r2SCAN+D3(BJ) predicts that Pt2Se10Ta2Ti (Cm, #8) has a lattice parameter a of 21.93 angstrom, a unit-cell edge length b of 3.584 angstrom, a c-axis lattice parameter of 8.656 angstrom, a density of 8.000 g cm⁻³, a mean NN distance of 2.517 angstrom and an interaxial angle β in the conventional cell of 104.1 deg. PBEsol gives Mn2FeNi (I-4m2) (remark: doubtful) a lattice parameter a of 3.499 angstrom, a c-axis lattice parameter of 7.001 angstrom, a density of 8.697 g cm⁻³, a mean NN distance of 2.474 angstrom and a minimum interatomic distance of 2.474 angstrom.